First-principles data

Bi₂Sb₃GaTe₉ in Cm by r2SCAN+D3(BJ) -> volume 32.8 Å³/atom
MgAgPdZn in Pmmm by SG4 -> volume 15.4 Å³/atom
Sc3Rh2Pt in P4/mmm by DFT (r2SCAN) -> volume 16.9 Å³/atom
TaIr₂RuSi₂ in I4mm by HISS -> volume 13.4 Å³/atom
BeZnTe₂ in Pmc2₁ by DFT (PBEsol) -> volume 24.8 Å³/atom
Ba2Y2O5 in C2/m by DFT (PBEsol) -> volume 17.1 Å³/atom
MnSb2 in Pa-3 by DFT (r2SCAN) -> volume 24.2 Å³/atom
Mo₄Cr₉ in R-3m by HSEsol -> volume 12.4 Å³/atom